DFT results

HgZn3S3Se (P3m1), +3% uniaxial strain along [1-100] by MACE-MPA-0 (machine-learned potential) → energy relative to the unstrained cell 4.103 meV/atom, uniaxial stress, positive in tension 1.952 GPa